## FeB-type YNi
LAK results
formation energy: -0.26 eV per atom

## RDP (RbH2PO4) [I-42d]
PBE0 results
calculated direct gap Eg^dir: 7.97 eV